DFT results

Ti$_2$GaC (space group R3m, no. 160) by DFT (r2SCAN) => lowest q = 0 optical phonon frequency ν$_{opt}$ (minus sign if imaginary) 116.2 cm⁻¹
Mo$_2$RhCu (space group P4/mmm, no. 123) by PET-OMAD-S (machine-learned potential) => lowest q = 0 optical phonon frequency ν$_{opt}$ (minus sign if imaginary) 134.7 cm⁻¹
SrPtP (space group P$\bar{6}$m2, no. 187) by DFT (PBEsol) => lowest q = 0 optical phonon frequency ν$_{opt}$ (minus sign if imaginary) 107.0 cm⁻¹
Ti$_6$Ga$_2$C (space group P4/mmm, no. 123), under uniaxial strain of -2% in the [001] direction by DFT (r2SCAN) => lowest q = 0 optical phonon frequency ν$_{opt}$ (minus sign if imaginary) 144.0 cm⁻¹
ScGaF$_6$ (space group R$\bar{3}$, no. 148) by DFT (r2SCAN) => lowest q = 0 optical phonon frequency ν$_{opt}$ (minus sign if imaginary) 102.6 cm⁻¹, average electronic part of the relative permittivity 2.201, mean long-wavelength refractive index 1.484, linear birefringence (e-ray index minus o-ray index) 0.009
Li$_2$LaAlO$_4$ (space group I$\bar{4}$2m, no. 121), ε$_{biax}$ = +0.8% in the (110) plane by r²SCAN+D3(BJ) => lowest q = 0 optical phonon frequency ν$_{opt}$ (minus sign if imaginary) 181.3 cm⁻¹, average electronic part of the relative permittivity 3.544, mean long-wavelength refractive index 1.883
Sn$_3$Ge$_2$C (space group I$\bar{4}$m2, no. 119) by DFT (PBEsol) => lowest q = 0 optical phonon frequency ν$_{opt}$ (minus sign if imaginary) 43.97 cm⁻¹
GeTiO4 (space group Cc), +2% biaxial strain in the (100) plane by DFT (PBEsol) => lowest q = 0 optical phonon frequency ν$_{opt}$ (minus sign if imaginary) 18.64 cm⁻¹
MgCd$_3$O$_4$ (space group P$\bar{4}$3m, no. 215) by HSE12 => lowest q = 0 optical phonon frequency ν$_{opt}$ (minus sign if imaginary) 88.70 cm⁻¹
Y$_3$AgZn$_2$ (space group P$\bar{3}$m1, no. 164) by PET-OMAD-S (machine-learned potential) => lowest q = 0 optical phonon frequency ν$_{opt}$ (minus sign if imaginary) 64.11 cm⁻¹
ScZrRhCu (space group F$\bar{4}$3m, no. 216), ε$_{biax}$ = +0.75% in the (001) plane by DFT (r2SCAN) => lowest q = 0 optical phonon frequency ν$_{opt}$ (minus sign if imaginary) 76.44 cm⁻¹
Ba$_2$Lu$_2$O$_5$ (space group P4/mmm, no. 123), +3% equibiaxial strain in (001), other strain components zero by r²SCAN+D4 => lowest q = 0 optical phonon frequency ν$_{opt}$ (minus sign if imaginary) -38.32 cm⁻¹, average electronic part of the relative permittivity 3.965, mean long-wavelength refractive index 1.991, linear birefringence (e-ray index minus o-ray index) 0.034
SrIn$_2$I$_4$ (space group C2/m, no. 12), -2.4% equibiaxial strain in (010), other strain components zero by rVV10 => lowest q = 0 optical phonon frequency ν$_{opt}$ (minus sign if imaginary) 26.03 cm⁻¹
Be$_4$Si$_3$CN$_8$ (space group C2, no. 5), under uniaxial strain of -1.2% in the [001] direction by DFT (PBEsol) => lowest q = 0 optical phonon frequency ν$_{opt}$ (minus sign if imaginary) 188.9 cm⁻¹, average electronic part of the relative permittivity 4.596, mean long-wavelength refractive index 2.144
In$_3$SbTe$_2$ (space group Immm, no. 71) by PET-OMat-S (machine-learned potential) => lowest q = 0 optical phonon frequency ν$_{opt}$ (minus sign if imaginary) 32.76 cm⁻¹
SrRuCuSi$_2$ (space group I$\bar{4}$m2, no. 119) by PET-OMat-S (machine-learned potential) => lowest q = 0 optical phonon frequency ν$_{opt}$ (minus sign if imaginary) 137.3 cm⁻¹
GeSiC$_2$ (space group P$\bar{4}$m2, no. 115), ε$_{biax}$ = +1.2% in the (001) plane by DFT (PBEsol) => lowest q = 0 optical phonon frequency ν$_{opt}$ (minus sign if imaginary) 282.1 cm⁻¹, average lattice thermal conductivity at 300 K 204.2 W m⁻¹ K⁻¹, phonon thermal conductivity perpendicular to the c-axis at 300 K 223.2 W m⁻¹ K⁻¹, lattice thermal conductivity in the c direction at 300 K 166.4 W m⁻¹ K⁻¹, κ$_l$,avg (300 K, no isotope scattering) 302.4 W m⁻¹ K⁻¹
BaN$_6$ (space group Fddd, no. 70), using the CaN$_6$ cell parameters by DFT (r2SCAN) => lowest q = 0 optical phonon frequency ν$_{opt}$ (minus sign if imaginary) -138.9 cm⁻¹, average electronic part of the relative permittivity 3.512, mean long-wavelength refractive index 1.874
Y$_2$Zr$_2$O$_7$ (space group C2/m, no. 12) by DFT (r2SCAN) => lowest q = 0 optical phonon frequency ν$_{opt}$ (minus sign if imaginary) 72.17 cm⁻¹, average lattice thermal conductivity at 300 K 4.580 W m⁻¹ K⁻¹, κ$_l$,avg (300 K, no isotope scattering) 4.588 W m⁻¹ K⁻¹
ScInN$_2$ (space group R$\bar{3}$m, no. 166) by optB86b-vdW => lowest q = 0 optical phonon frequency ν$_{opt}$ (minus sign if imaginary) 133.2 cm⁻¹
TiCr$_3$Al$_2$ (space group P4/mmm, no. 123) by DFT (r2SCAN) (remark: doubtful) => lowest q = 0 optical phonon frequency ν$_{opt}$ (minus sign if imaginary) 164.6 cm⁻¹
ZnAl$_2$HfN$_4$ (space group I$\bar{4}$2m, no. 121) by vdW-DF2 => lowest q = 0 optical phonon frequency ν$_{opt}$ (minus sign if imaginary) 160.0 cm⁻¹
SiH$_3$Cl (space group Cmc2$_1$, no. 36), P = 4 GPa by HSE06+D3 => lowest q = 0 optical phonon frequency ν$_{opt}$ (minus sign if imaginary) 72.75 cm⁻¹
BaAs (space group P$\bar{6}$m2, no. 187), using the BaSb cell parameters by SG4 => lowest q = 0 optical phonon frequency ν$_{opt}$ (minus sign if imaginary) 54.07 cm⁻¹